DFT results

SrCdAsBr [Pmm2] / DFT-r2SCAN / formation enthalpy -1.1 eV per atom
hexagonal Sn<sub>3</sub>Mg [P6<sub>3</sub>/mmc] / DFT-PBEsol / cell volume per atom 25 Å³/atom
La2Rh3Ni2C4 [Fmmm] / DFT-PBE / formation enthalpy 0.1 eV per atom
trigonal Ga<sub>3</sub>InSe<sub>3</sub>S [P3m1], (0001) plane strained biaxially by +1% / rev-vdW-DF2 / cell volume per atom 26 Å³/atom
orthorhombic NbTaO<sub>5</sub> [Pmm2] / HSE06@PBE / calculated direct band gap 4.157 eV
lead iodide, nanosheet / DFT-PBEsol / conduction-band effective mass 0.25 m0
trigonal Hf<sub>5</sub>S<sub>3</sub>Se<sub>7</sub> [P3m1] / rev-vdW-DF2 (remark: doubtful) / c-axis lattice parameter 30.53 Å
tetragonal PbSnO<sub>2</sub> [P4mm], (001) plane strained biaxially by -4.5% / PBE+D3(BJ) / relative change in the (001) interplanar spacing 5.030 %